Simulation summary

4H-SiC, Cl-Sc pair (ClC–ScSi), 4H polytype, charge +1, spin 1/2, on the quasi-cubic site of C and the quasi-cubic site of Si, about Cs symmetry, nucleus: Si with 4 C at 1.87 to 1.90 Å, 3.15 Å from the atom with the most spin, mean of 2 alike by PBEsol on HSE06 geometries → Voronoi spin population of the atom 0.020 electrons